Computed values

crystal, symmetry, case, theory, remark, ionization potential [eV]
zinc blende SiSn(110) surface, -, 6.4 Å thick hydrogen-passivated film, LAK, -, 4.91
rock salt YbTe(001) surface, -, 15.6 Å slab, r2SCAN+D4, 4f levels left out, 4.93
InGa3Se4, Cm, "sheet, 1 layer", PBE+D3, doubtful, 5.92
MgZnTe2(11-20) surface, P3m1, 8.8 Å slab, HSE06@PBE, -, 6.08
HfZrO4(110) surface, I4_1/a, 5.4 Å slab, DFT-PBEsol, -, 5.29
As2Sb2SeTe5, Pm, "nanosheet, thickness 1 layer", PBEsol+D3(BJ), doubtful, 4.72
AgBi2S3Br(010) surface, P2_1/m, 8.0 Å slab, DFT-PBEsol, -, 5.17
Sn2Pt2S7Se, Cm, "sheet, 2 layers", r2SCAN+D3(BJ), doubtful, 6.59